Simulation summary

Task: estimate the r²SCAN+rVV10 result for a surface W atom (bonded to 2 O and 10 W, and to Zn of the adsorbate; 1.2 Å below the adsorbate-free surface's top heavy atom) beside the adsorbed product of the step ZnEt2 → ZnEt* + Et* on W(110), with half a layer of O in threefold hollows (2×1) (coverage 0.88 per nm²) (remark: the product may have lower forms).
Answer: smallest bonded W–O distance 2.05 Å, longest W–O bond length 2.09 Å, W-W bond length (min) 2.64 Å, length of the longest tungsten–tungsten bond 3.22 Å and W(surface)-Zn(adsorbate) bond distance 2.79 Å